DFT results

Q: What does HSE06 hybrid DFT give for In3BSb4 (I-42m)?
A: The electron effective mass m* is 0.04 mₑ.

Task: estimate the HSE06 hybrid DFT result for La6BiS12 (R-3) (remark: doubtful).
Answer: DOS within ~0.4 eV of EF 0.122 states/eV per atom

Q: What does r2SCAN meta-GGA give for MnRb2F5Br (I4mm)?
A: The softest optical mode frequency at q = 0 (negative if unstable) is 22.68 cm-1.

Task: estimate the SOGGA result for Ga7NAs6 (R3m) (remark: doubtful: it includes the strain energy of another functional's geometry).
Answer: ΔHf -0.18 eV per atom

Q: What does r2SCAN meta-GGA give for ordered AlP0.8Sb0.2 (R3m) (remark: without LO-TO splitting)?
A: The maximum zone-center phonon frequency (no LO-TO splitting) is 468 cm-1.

Task: estimate the PET-OMAD-S (machine-learned potential) result for YNbN2 (R-3m).
Answer: Voigt–Reuss–Hill shear modulus 141.5 GPa, Young's modulus (Voigt–Reuss–Hill average) 351.9 GPa, stiffness matrix element C11 399.1 GPa, stiffness matrix element C12 120.3 GPa, stiffness matrix element C13 157.5 GPa and stiffness matrix element C33 392.1 GPa

Task: estimate the GGA-PBEsol result for Pb4CdS2Se3 (Imm2).
Answer: computed minimum vertical band gap 0.659 eV

Task: estimate the HSE06 hybrid DFT result for La3Sb2Se (P-3m1) (remark: doubtful: it includes the strain energy of another functional's geometry).
Answer: ΔHf -1.76 eV per atom

Q: What does WC give for gallium vanadate (P2/c)?
A: The volume per atom is 9.7 Å3/atom.

Task: estimate the GGA-PBEsol result for ScCsTe2 (Ama2).
Answer: volume per atom 47.5 Å3/atom

Q: What does r2SCAN meta-GGA give for RhTi3Hf2 (R-3m)?
A: The ΔHf is -0.36 eV per atom.

Q: What does HSE06 hybrid DFT give for Mo2VHf2 (R-3m) (+2.4% uniaxial strain parallel to [11-20])?
A: The softest optical mode frequency at q = 0 (negative if unstable) is 115.6 cm-1.